We ran LDA on a (11-20) slab of B1 In1 N1 Sb1 in R3m, #160 (9.0 Å film) and found that its electronic density of states near the Fermi level (within about 0.2 eV) is 0.286 states/eV per atom.
When a (010) slab of Ga1 In1 N2 in Pmc2_1, #26 (5.8 Å film) is calculated with PBE, the electron affinity χ is 3.96 eV.
When a (110) slab of B1 BaS (6.7 Å film) is calculated with PBE+D3(BJ), the electron affinity χ is 2.27 eV. Experiment gives BaS (cubic, Fm-3m) an electron affinity of 0.84 eV (800 K).
When Ti2CoIrSb2 in P-4m2 is calculated with vdW-DF-cx (remark: doubtful: it includes the strain energy of another functional's geometry), the formation energy referenced to the F-43m phases of TiCoSb and TiIrSb is 17.66 meV atom⁻¹.
When Ge1 N4 Si1 Zn2 in Pc, #7 is calculated with LDA, the me* is 0.25 m_e.
When neutral Bi_{Pd} in Bi1 Hf1 Pd1 in I4mm, #107 (27-atom cell) is calculated with PBE, the mean outward relaxation of the nearest neighbours around the defect is 0.150 angstrom and the maximum host-atom displacement is 0.266 angstrom.
When the (101) surface of SrCo2As2 in I4/mmm (3.8 Å film) is calculated with AM05, the WF is 4.30 eV.
When a neutral Hf-on-La antisite in LaYHf2O7 in Imma (44-atom cell) is calculated with PW91 (remark: doubtful), the total spin moment ms of the cell is 0.112 μB and the max. atomic spin moment ms is 0.023 μB.
When neutral V_{Te} (next to 1 Mo and 2 W) in Mo3 S3 Se3 Te2 W1 in Pm, #6 (24-atom cell, from the pure elements) is calculated with r²SCAN+rVV10 (remark: doubtful: it includes the strain energy of another functional's geometry), the formation energy is 2.04 eV.
We ran SevenNet-0 (machine-learned potential) on Ag3 Na1 O12 Sb2 Ta2 in R3, #146 and found that its ΔHf is -1.65 eV/atom.
When the (001) surface of rock-salt PbSe in Fm-3m (12.4 Å film) is calculated with revPBE (remark: doubtful: it includes the strain energy of another functional's geometry), the surface formation energy is 0.11 J m⁻².
We ran PBE0 on MgHg3SO3 in P3m1 (remark: doubtful: the k-mesh, or the interpolation on it, may be too coarse) and found that its calculated electronic band gap is 0.79 eV.
We ran MACE-MPA-0 (machine-learned potential) on Mg_{Al} in Al1 Ga2 In1 O6 in R3, #146 (1 in 4) and found that its substitutional energy is 1.82 eV.
When NaLiTaNbS6 in R3 is calculated with PBE, the ρ_calc is 3.963 g/cm3, the nearest-neighbor distance averaged over all atoms is 2.391 angstrom, the lattice constant a is 6.523 angstrom, the c is 16.93 angstrom, the average nearest-neighbor distance around Li (CN = 6) is 2.649 angstrom and the average nearest-neighbor distance around Na (CN = 6) is 2.835 angstrom.
When Ba1 Nb1 S3 in P6_3/mmc, #194 is calculated with r2SCAN, the ρ_calc is 4.579 g/cm3, the nearest-neighbor distance averaged over all atoms is 2.684 angstrom, the lattice constant a is 6.918 angstrom, the c is 5.711 angstrom and the average nearest-neighbor distance around Nb (CN = 6) is 2.490 angstrom.
We ran WC on a (010) slab of Al5 Cu2 in P-1, #2 (17.0 Å film) and found that its electronic density of states near the Fermi level (within about 0.2 eV) is 0.408 states/eV per atom.
We ran vdW-DF2 on Sr substituting for Ba in Ba2CaIrO6 in Fm-3m (1 in 6) (remark: doubtful: it includes the strain energy of another functional's geometry) and found that its substitutional energy is 0.26 eV.
When HfTiN2 in Pmmn is calculated with MACE-MPA-0 (machine-learned potential) (remark: without LO-TO splitting), the top zone-centre optical mode is 521 cm^-1.
We ran MACE-MPA-0 (machine-learned potential) on a (110) slab of As4 Os1 Ru1 in P2/m, #10 (10.6 Å film) and found that its surface formation energy is 1.20 J m⁻².
When neutral V_{As} in As2 Ca1 Mg2 in P-3m1, #164 (30-atom cell) is calculated with PBEsol (remark: doubtful), the total spin moment ms of the cell is 0.333 μB and the max. atomic spin moment ms is 0.010 μB.
When I_{Br} in Br4 F2 Mg3 in I4/mmm, #139 (1 in 16) is calculated with MACE-MPA-0 (machine-learned potential), the substitutional energy is 0.77 eV.
When Pr in P63/mmc is calculated with r²SCAN+rVV10, the electronic density of states near the Fermi level (within about 0.2 eV) is 5.166 states/eV per atom, the ⟨vF⟩ is 0.883 10⁵ m/s, the near-EF spin polarization is 86.72 % and the max. atomic spin moment ms is 2.781 μB. In the lab, Pr (α-dcph, P63/mmc) shows an ordered moment of 0.36 μB (for Pr).
We ran PBEsol on neutral In_{i} in In1 N2 Sc1 in P3m1, #156 (under -1% of biaxial strain in the (0001) plane, 36-atom cell, from the pure elements) and found that its formation energy is 5.36 eV.
We ran PBEsol on a (010) slab of Cd3 S1 Se2 in Cmc2_1, #36 (3.7 Å film) and found that its electron affinity χ is 3.84 eV.